DFT results

Br$_5$Cs$_3$Li$_2$ (space group #44), neutral Li vacancy (V$_\text{Li}$), 30-site supercell
functional: N12
total spin moment m$_s$ of the cell: 1.004 μ_B
largest on-site spin moment: 0.383 μ_B

L12 FePd$_3$, substitutional Ru on the Fe site (Ru$_\text{Fe}$), 1 of 8 replaced
functional: DFT-r2SCAN
remark: doubtful
total spin moment m$_s$ of the cell: 34.04 μ_B

MgZn2O3 (space group Amm2), Cu substituting for Zn (site 3 of 4), 1 in 8
functional: DFT (LDA)
total spin moment m$_s$ of the cell: 0.998 μ_B
largest on-site spin moment: 0.542 μ_B

chalcopyrite copper gallium sulfide (space group #122), substitutional Zr on the Cu site (Zr$_\text{Cu}$), 1 of 8 replaced
functional: MS0
remark: doubtful: the moment doesn't fit the electron count, so bands are partly filled on this k-mesh
total spin moment m$_s$ of the cell: 1.667 μ_B
largest on-site spin moment: 0.933 μ_B